With rSCAN, we obtain for ordered SnS<sub>0.25</sub>Se<sub>1.75</sub> (P3m1, No. 156) a calculated E<sub>g</sub> of 0.72 eV.
Calculations on Co3 Ni1 Si8 (Cmmm, No. 65) (+1.6% biaxial strain in (010), no Poisson relaxation) with GGA-PBE yield a calculated E<sub>g</sub> of 0.00 eV.
Calculations on C3 Ge3 Si5 Sn1 (Cm, No. 8) with DFT-LDA yield a calculated E<sub>g</sub> of 0.00 eV.
Calculations on LiZrNbAg (Pmm2) (on the lattice of LiZrNbCu) with RPBE yield a calculated E<sub>g</sub> of 0.00 eV.
With PW91, we obtain for L12 Pd3Au (Pm-3m) a calculated E<sub>g</sub> of 0.00 eV.
With GGA-PBE, we obtain for NdGa (Cmcm) (+2% biaxial strain in the (010) plane) a calculated E<sub>g</sub> of 0.00 eV.
With PBE+U, we obtain for calcium metavanadate (Fm-3m, No. 225) a calculated E<sub>g</sub> of 0.18 eV.
With PBE+D3, we obtain for ordered Mg<sub>0.5</sub>Cd<sub>0.5</sub>CuO<sub>2</sub> (Pm, No. 6) (Pm atomic arrangement with 46% mixed pairs) a calculated E<sub>g</sub> of 0.00 eV.
With r2SCAN meta-GGA, we obtain for Bi1 Cs3 I9 Sb1 (P3m1, No. 156) a calculated E<sub>g</sub> of 2.01 eV.
With HSEsol, we obtain for a sheet of Nb2HfMoS4Se4 a calculated E<sub>g</sub> of 0.51 eV.
Calculations on Co1 Pt1 Ru1 Si6 (P3m1, No. 156) (applied [1-100]–[0001] shear of +2.25%) with GGA-PBEsol yield a calculated E<sub>g</sub> of 0.00 eV.
Calculations on Al3 Ru1 Ti2 (I-4m2, No. 119) ((001) biaxial strain, ε = -1.2%) with r2SCAN meta-GGA yield a calculated E<sub>g</sub> of 0.00 eV.
Calculations on ordered CdS<sub>0.5</sub>Se<sub>0.5</sub> (P3m1, No. 156) (+1% axial strain in the [0001] direction) with revPBE yield a calculated E<sub>g</sub> of 0.90 eV.
Calculations on Al1 Ga2 N6 Sc3 (Cm, No. 8) with r2SCAN meta-GGA yield a calculated E<sub>g</sub> of 2.62 eV.
With PW91, we obtain for a sheet of PtPdSe2S2 a calculated E<sub>g</sub> of 1.28 eV.
Calculations on Cd5 Hg1 Se6 (P-3m1, No. 164) with GGA-PBE yield a calculated E<sub>g</sub> of 0.00 eV.
Calculations on calcium oxide with DFT-LDA yield a calculated E<sub>g</sub> of 3.50 eV. When CaO (Fm-3m) is measured, the band gap is 7.03 eV.
With PBE0, we obtain for Bi1 F6 Tl3 (Fm-3m, No. 225) (at a pressure of 1 GPa) a calculated E<sub>g</sub> of 3.26 eV.
Calculations on an ultrathin sheet of zirconia with HSE06 hybrid DFT yield a calculated E<sub>g</sub> of 6.37 eV.
With r2SCAN+D4, we obtain for rhombohedral BiAlO<sub>3</sub> ((0001) biaxial strain, ε = -2.25%) a calculated E<sub>g</sub> of 3.33 eV.
With HSE06 hybrid DFT, we obtain for rocksalt calcium sulfide (Fm-3m, No. 225) (at a pressure of 1.5 GPa) a calculated E<sub>g</sub> of 3.56 eV. As measured, CaS (Fm-3m) at ambient pressure has a band gap of 4.4 eV (indirect).
With GGA-PBE, we obtain for BaSb2 (P21/m) (-3% uniaxial strain along [010]) a calculated E<sub>g</sub> of 0.00 eV.
With GGA-PBEsol, we obtain for ordered Mg<sub>0.5</sub>Cd<sub>0.5</sub>WO<sub>4</sub> (P2, No. 3) (at the lattice parameters of MgZnW<sub>2</sub>O<sub>8</sub>) a calculated E<sub>g</sub> of 3.07 eV.
With GW (G0W0 from PBE), we obtain for InGaAlP3 (P3m1) (+3% shear strain between [0001] and [11-20]) a calculated E<sub>g</sub> of 1.61 eV.